[r2SCAN+rVV10] amorphous SiO2 of low density, one HF molecule, at one cell's bottleneck, centred 2.9 Å from the nearest atom of the undisturbed glass, closest contact H to O 2.25 Å (remark: not checked against measurements; the glass is a bond-switching model; a lower path may be missing): activation energy of permeability (peak of the lowest-barrier path across the glass, gas-phase reference) = -0.24 eV, diffusion barrier (highest point on the lowest-barrier path through the glass, relative to the lowest-energy site) = 0.24 eV, zero-point energy correction to the permeation barrier = 0.03 eV
[r2SCAN+rVV10] perovskite-phase SrTiO3 with Ba occupying 4 of the Sr sites in 8 formula units, single SQS, fully relaxed, space group Cc, pseudocubic a ≤ b ≤ c (remark: not checked against measurements; omits the quantum motion that keeps real SrTiO3 non-polar; includes local shifts around the defects): average polar displacement of Ti along a = 0.071 angstrom, mean Ti polar displacement ⟨ub⟩ = 0.071 angstrom, mean Ti polar displacement along the c axis = 0.085 angstrom
[r2SCAN+rVV10] Cl-terminated Si0.5Ge0.5(100)-(2×1) (one Cl per dimer atom), reaction Si2H6 → SiH2(SiH3)* + H* (opening one of the surface's Si-Ge bonds), 1.22 nm² supercell (remark: not checked against measurements; one random arrangement of the alloy): ΔE_rxn (separated reactants → adsorbed products, surface annealed) = 0.24 eV
[PW6B95-D3(BJ)//ωB97X-D3(BJ)] protonolysis reaction NbCl5 + HN(CH3)2 → Nb(N(CH3)2)Cl4 + HCl in the gas phase (remark: the same calculation in ωB97M-V missed its lab check on transition metals' reaction enthalpies): enthalpy change from reactants to products at 298 K = -3.0 kJ mol⁻¹
[HSE06+rVV10 on r2SCAN+rVV10 geometries] one Re atom on suspended single-layer 1T-SnS2 with a closest-spaced pair of V_S, one per face (remark: the same calculation in r2SCAN+rVV10 missed its lab check; the top is a crossing of two electronic states): transition-state energy of through-layer migration, adatom on the pristine layer as reference = 0.13 eV
[r²SCAN] V_Si near the interface of 4H-SiC with SiO2 on both polar c-plane faces, 6.4 Å into the 4H-SiC from interface 2, the C face, (000-1), of 4H-SiC against SiO2, at a site bonded to 4 C, Fermi level at the VBM of 4H-SiC, against Si (remark: one site in one model; not checked against measurements): formation energy of the defect with charge q = -1 = 8.60 eV, formation energy of the defect with charge q = -2 = 10.60 eV, formation energy of the defect with charge q = -3 = 12.95 eV, formation energy of the defect with charge q = -4 = 15.77 eV
[harmonic transition-state theory on optB88-vdW//rev-vdW-DF2] surface step CHCHCHCHC* + O* → CCHCHCHC* + OH* on the (211) face of iridium (remark: the same calculation in rev-vdW-DF2 missed its lab check on barriers; the barrier may be far too high, as the path may not begin at the reactant's lowest pose): log10 of the forward rate constant in s⁻¹ at 200 °C, per site at unit coverages = -0.6, log10 of the forward rate constant in s⁻¹ at 300 °C, per site at unit coverages = 1.8, log10 of the forward rate constant in s⁻¹ at 400 °C, per site at unit coverages = 3.6, 300 °C reverse rate constant per site at unit coverages, log10(k/s⁻¹) = 2.1
[ωB97X-D3(BJ)] gaseous GaHBr2⁺, doublet, cation of: dibromohydridogallium: zero-point energy correction = 0.234 eV
[PBE0-D3(BJ)//ωB97X-D3(BJ)] gas-phase dissociative electron attachment e⁻ + Sb(vinyl)Cl2 → Sb(vinyl)Cl + Cl⁻ (remark: not checked against measurements): thermodynamic threshold energy at 0 K = -0.19 eV
[r²SCAN] cubic purple gold (Fm-3m, #225), one N atom captured by the Al monovacancy, N coordinated by 4 Al, one Au displaced from its lattice site onto the Al sublattice: minimum N-Al distance = 1.89 angstrom, off-centre distance of nitrogen from the closest ideal gold site (vacated) = 1.09 angstrom
[rev-vdW-DF2//r2SCAN+rVV10] BuSH adsorbed on a free monolayer of MoS2, coverage 0.72 × 10¹⁴ cm⁻², molecular state (remark: not checked against measurements): adsorption energy (negative if bound) = -0.48 eV
[HSE06] H_O in a-InZnO (In:Zn = 2:1), chemical potentials from (1/2)O2 and (1/2)H2, EF at the CB edge, mean value for 7 sites with 3 In/1 Zn coordination (remark: a learned potential made the glass; not checked against measurements): formation energy at charge +1 = 2.36 eV